Computed values

At the B3LYP level, InAg8La7O16 (R-3m) shows a magnetization M of 0.00 μ_B/atom.
At the r²SCAN+rVV10 level, Ag18Bi5WSe18 (P1) shows a magnetization M of 0.02 μ_B/atom.
According to r2SCAN, Al3Hf2Li (R-3m) (remark: the magnetic order is undecided) has a magnetization M of 0.00 μ_B/atom.
At the r²SCAN+U level, CaGeVO4 (Pnma) shows a magnetization M of 0.00 μ_B/atom.
According to r2SCAN, InAg2La (Fm-3m) has a magnetization M of 0.00 μ_B/atom.
According to r²SCAN+rVV10, PbTeO3 (P2_1/m) has a magnetization M of 0.00 μ_B/atom.
According to r2SCAN, AlAg2Ca6 (Immm) has a magnetization M of 0.00 μ_B/atom.
At the r²SCAN+rVV10 level, MoNb5 (P4/mmm) shows a magnetization M of 0.00 μ_B/atom.
At the r2SCAN level, VTa31Li32O64 (P-6m2) shows a magnetization M of 0.00 μ_B/atom.
At the r²SCAN+rVV10 level, Ce2BaO4 (Pnma) (remark: the magnetic order is undecided) shows a magnetization M of 0.29 μ_B/atom.
According to r2SCAN, V4FeNiO12 (P2/m) (remark: the magnetic order is undecided) has a magnetization M of 0.33 μ_B/atom.
At the r²SCAN+rVV10 level, CrTe3 (P2_1/c) shows a magnetization M of 0.00 μ_B/atom.
According to r2SCAN, hexagonal beta-CuSCN has a magnetization M of 0.00 μ_B/atom.
According to r2SCAN, Ti15OsS32 (Cm) has a magnetization M of 0.00 μ_B/atom.
At the r²SCAN+rVV10 level, tetragonal spinel Cu2GeO4 shows a magnetization M of 0.00 μ_B/atom.
At the revTPSS level, Co6Fe (C2/m) shows a magnetization M of 1.91 μ_B/atom.
According to r2SCAN, half-Heusler PdScSb has a magnetization M of 0.00 μ_B/atom.
According to HSE06, 4BS (Pb5O8S) has a magnetization M of 0.00 μ_B/atom.
At the r²SCAN+U level, TiFeBiPbO6 (Imm2) shows a magnetization M of 0.00 μ_B/atom.
According to r²SCAN+rVV10, GaCa3As3 (Pnma) has a magnetization M of 0.00 μ_B/atom.
At the r²SCAN+rVV10 level, LiGeSbSe3 (P1) shows a magnetization M of 0.00 μ_B/atom.
According to r2SCAN, Gd3N2Se (P-3m1) (remark: the magnetic order is undecided) has a magnetization M of 0.00 μ_B/atom.
At the r2SCAN level, ZrHf2Sb (I-4) shows a magnetization M of 0.00 μ_B/atom.
According to r2SCAN, BeHg3Te4 (P-43m) has a magnetization M of 0.00 μ_B/atom.
At the r²SCAN+rVV10 level, CsCu2Se3 (Cmcm) shows a magnetization M of 0.00 μ_B/atom.
According to r2SCAN, ScBO3 (C2/c) has a magnetization M of 0.00 μ_B/atom.
According to r2SCAN, TlPd9Mn2 (P4/mmm) (remark: the magnetic order is undecided) has a magnetization M of 0.83 μ_B/atom.
According to r2SCAN, Al7Cu5Pu (Imm2) has a magnetization M of 0.00 μ_B/atom.
According to r²SCANh, Ti16ScBi7O44 (P1) has a magnetization M of 0.00 μ_B/atom.
At the r2SCAN level, Ta12PtBi3O36 (P1) (remark: the magnetic order is undecided) shows a magnetization M of 0.02 μ_B/atom.
At the HSE06 level, LaScTa2P4O24S2 (P1) shows a magnetization M of 0.00 μ_B/atom.
According to r²SCAN+rVV10, C6O2N4F6 (P2_1/c) has a magnetization M of 0.00 μ_B/atom.